Computed values

We ran r2SCAN ΔSCF on r2SCAN+rVV10 geometries on a V atom (in C3H8O3V; bonded to 3 O, and to O of the surface) of the adsorbed product of the step O-VO(OiPr)2* + H2O → O-VO(OH)(OiPr)* + iPrOH (earlier: VO(OiPr)3 binds at O-H and loses OiPr as iPrOH) on hydroxylated α-cristobalite SiO2(101) (single silanols, 4.9 OH/nm²) (adsorbed at an areal density of 0.61/nm²) (remark: not checked against measurements; the product may have lower forms; less sure for a transition metal in a compound) and found that its initial-state part of the V 2p3/2 shift (relative to V bonded to 4 O in gaseous VO(OiPr)3) is 1.29 eV.